Calculated properties

(001)-oriented monoclinic HfO2 after surface hydroxylation (7.6 × 10¹⁴ OH/cm² in bridging sites), C atom (in C2H6HfN; bonded to 3 H and N; one of 2 alike) of the adsorbed product of the step O-H* + (O)2Hf(NMe2)2* → (O)3Hf(NMe2)* + HNMe2 (earlier: Hf(NMe2)4 binds at O-H and loses NMe2 as HNMe2, then the grafted group loses NMe2 as HNMe2 to another O-H), surface coverage 0.95 nm⁻² / r2SCAN on r2SCAN+rVV10 geometries (remark: the product may have lower forms) / net Bader charge of the carbon atom in the ground state 0.37 e / Bader charge of C with the core hole (hole charge included) -0.75 e / Bader electrons gained by the adsorbate upon core-hole creation (overestimates the charge transfer) 0.16
Cu(111) (clean surface), C atom (in C2H5; bonded to 2 H and C, and to 3 Cu of the surface) of the adsorbed product of the step ZnEt* → Zn* + Et* (earlier: ZnEt2 dissociates at its bond to Et), surface coverage 1.14 nm⁻² / r2SCAN on r2SCAN+rVV10 geometries (remark: the product may have lower forms) / net Bader charge of the carbon atom in the ground state -0.34 e / Bader charge of C with the core hole (hole charge included) -1.12 e / Bader electrons gained by the adsorbate upon core-hole creation (overestimates the charge transfer) 0.72